According to HSE06//r2SCAN+rVV10, the removal of one surface atom as NH3(g) on rearranged form of amorphous Si3N4 with NH2 and NH, after adsorbing 3.4 HCl per nm² (1.16 nm² cell) (remark: not checked against measurements; a rebuilt layer, which a real surface needn't reach; an upper bound; one patch of a glass that a learned potential made) has a removal energy (at the easiest site found, with any ligands taken from the surface) of 0.49 eV.